compound & symmetry & theory & result \\
\hline
tetragonal VPt12Al3 & P4/mmm & DFT-r2SCAN & magnitude of m_s(V) with SOC 1.28 μB \\
Ba8Ga10O5(BO3)12 & P-1 & DFT-r2SCAN & electron occupation of the 5p subshell per barium atom 5.9; VBM-referenced center of mass of the occupied Ba 5p partial DOS -10.22 eV; electron occupation of the 4s subshell per gallium atom 0.5; VBM-referenced center of mass of the occupied Ga 4s partial DOS -6.34 eV; electron occupation of the 4p subshell per gallium atom 0.8; VBM-referenced center of mass of the occupied Ga 4p partial DOS -3.97 eV \\
monoclinic Ni3Fe(PO4)4 & Pm & r²SCAN+U & electron occupation of the 2p subshell per oxygen atom 5.0; occupied O 2p band center relative to the Fermi level -3.26 eV \\
Sc2Ni2Rh4P & I4/mmm & DFT-r2SCAN & fractional change in magnetic moment per fractional change in volume 2.08; hydrostatic bulk modulus 188 GPa \\